r²SCAN run on cubic AlAg3 (#221) finished: bulk modulus K = 110 GPa